With r2SCAN+rVV10, we obtain for Ra2PbSe3 (Immm) a formation energy of -1.69 eV/atom. Calculations on C14H13CuN5O2 (P-1) with r2SCAN+rVV10 yield a formation energy of -0.04 eV/atom. Calculations on C2H6FeO6 (#14) with r2SCAN+U+rVV10 yield a formation energy of -1.10 eV/atom. Calculations on CaCo2Si2 (P4/nmm) with DFT-r2SCAN yield a formation energy of -0.45 eV/atom. Calculations on LaCoIn2 (#63) with DFT-r2SCAN yield a formation energy of -0.35 eV/atom. Calculations on Eu2YbNbO6 (#14) with DFT-r2SCAN yield a formation energy of -3.33 eV/atom. Calculations on RbPbSb (#62) with r2SCAN+rVV10 yield a formation energy of -0.42 eV/atom. With r2SCAN+rVV10, we obtain for FrHg5Cl11 (C2/m) a formation energy of -1.04 eV/atom. With r2SCAN+U, we obtain for Ni5P6TeO24 (#146) a formation energy of -1.84 eV/atom. With DFT-r2SCAN, we obtain for Li2HgPb (#123) a formation energy of -0.34 eV/atom. Calculations on EuThPd2 (#11) with DFT-r2SCAN yield a formation energy of -0.76 eV/atom. With DFT-r2SCAN, we obtain for TbAgPb (P63mc) a formation energy of -0.54 eV/atom. Calculations on Cs3RuOF5 (#107) with DFT-r2SCAN yield a formation energy of -2.48 eV/atom. With r2SCAN+rVV10, we obtain for Cs2Hg2I4Br2·H2O (#7) a formation energy of -1.04 eV/atom. Calculations on η-Nb3Fe3N (#227) with DFT-r2SCAN yield a formation energy of -0.48 eV/atom. With DFT-r2SCAN, we obtain for LiY2AlO (#123) a formation energy of -1.50 eV/atom. With DFT-r2SCAN, we obtain for BaYCuSeS2 (#63) a formation energy of -1.92 eV/atom. Calculations on C26H30Co2N16O6 (#2) with r2SCAN+rVV10 yield a formation energy of -0.11 eV/atom. Calculations on Ti3Pt2Ga4 (C2/m) with DFT-r2SCAN yield a formation energy of -0.75 eV/atom. Calculations on Cu3Ga3Te4Se2 (#9) with r2SCAN+rVV10 yield a formation energy of -0.38 eV/atom. Calculations on Bi5Al2O12 (#12) with DFT-r2SCAN yield a formation energy of -1.67 eV/atom. With DFT-r2SCAN, we obtain for MnFe2B4 (#71) a formation energy of -0.27 eV/atom. With r2SCAN+rVV10, we obtain for KGaCl4 (potassium tetrachlorogallate) (#62) a formation energy of -1.78 eV/atom. With r2SCAN+U, we obtain for SnNbMoO6 (P42nm) a formation energy of -2.37 eV/atom. Calculations on AgPu4O12 (#2) with r2SCAN+U yield a formation energy of -2.45 eV/atom. With r2SCAN+rVV10, we obtain for CaPd4Bi12 (#204) a formation energy of -0.24 eV/atom. With DFT-r2SCAN, we obtain for ScPtZn3 (#221) a formation energy of -0.62 eV/atom. With DFT-r2SCAN, we obtain for PbMg(BO3)2 (R-3) a formation energy of -2.25 eV/atom. With DFT-r2SCAN, we obtain for NiSiSe (#29) a formation energy of -0.33 eV/atom. With DFT-r2SCAN, we obtain for Mg5Pt4Cu (#123) a formation energy of -0.74 eV/atom. With DFT-r2SCAN, we obtain for Y4IrSe2S (Imma) a formation energy of -1.81 eV/atom. With DFT-r2SCAN, we obtain for Fe4Ir2GaSi (#115) a formation energy of -0.32 eV/atom.